First-principles data

Within GW (G0W0 from HSE06), Zn2PdO4 in Imma is found to have a calculated E_gap of 2.24 eV.